DFT results

1. D03 Co3Fe, double counting: fixed, bands: r2scan, kelvin: 600: r2SCAN+DMFT at 600 K with a fixed double counting, paramagnetic DMFT spectral gap in the paramagnetic state 0.0 eV, maximum persistent local magnetic moment along one axis in the paramagnetic state (DMFT) 2.22 μB, largest instantaneous local magnetic moment along one axis from DMFT 2.58 μB
2. tetragonal GaMg2AgS4 in I-42m: the Wannier-Mott model (on r2SCAN's masses and permittivity) (remark: by the Wannier-Mott model) calculated electron–hole binding energy counted in the optical gap E_opt 0.12 eV
3. cubic hafnium vanadate in Pa-3: r2SCAN+U magnetic moment 0.00 Bohr magnetons per atom
4. trigonal Ca6N3I2F in P-3m1: HSE06 calculated minimum direct energy gap 2.96 eV